First-principles data

Q: What does r²SCAN give for RhPt2Zn5 (space group I4/mmm)?
A: The heat of formation is -0.48 eV atom⁻¹.